First-principles data

| compound | case | theory | remark | result |
|---|---|---|---|---|
| amorphous HfO2 with 6.7 OH per nm² | surface O atom (bonded to 2 Hf; accepting an H bond from N; 1.4 Å below the adsorbate-free surface's top heavy atom) beside reacted Zr(NMe2)4 (turned into C8H25N4Zr (with H from the slab, on Hf and O)), coverage 0.84 per nm² | PBEsol ΔSCF on r²SCAN+rVV10 geometries | its lab check passed, but had no case like this; one small patch, and a learned potential made the glass; other products may be lower | BE(O 1s) relative to E_vac of the surface prior to adsorption (single-line experimental calibration) 534.35 eV; O 1s BE shift from the substrate signal -0.16 eV |
| dehydrated a-SiO₂ surface carrying free OH groups (1.4 per nm²) alongside strained, exposed Si atoms | O atom (bonded to C, and to Si of the surface) of intact adsorbed EtCOOH, coverage 0.69 per nm² | r²SCAN ΔSCF on r²SCAN+rVV10 geometries | its lab check passed, but had no case like this; one small patch, and a learned potential made the glass; the surface is metastable, as it has a lower form; at best metastable, as a reacted form is lower | BE(O 1s) relative to E_vac of the surface prior to adsorption (single-line experimental calibration) 539.73 eV; O 1s BE shift from the substrate signal 1.56 eV; O 1s initial-state shift vs. the substrate line 1.53 eV; O 1s core-level shift from the substrate line (final-state part only) 0.03 eV |